Calculated properties

Crystal  Case  Functional  Remark  Result
β-Si$_{3}$N$_{4}$  interstitial Ag atom, charge -2, spin 1/2, about Cs symmetry, nucleus: Si with 4 N at 1.69 to 1.75 Å, 3.2 Å from the atom with the most spin, mean of 2 alike  DD-PBE0 on HSE06 geometries  this charge is never the stable one  net spin on the atom (in its Voronoi cell) 0.009 electrons
the reactant complex of the gas-phase ligand exchange HfH3Cl + BH3 → HfH4 + BH2Cl  singlet  ωB97X-D3(BJ)  -  B-Cl distance (bond that the reaction forms) 4.00 Å; B-Cl Mayer bond order (bond that the reaction forms) 0.00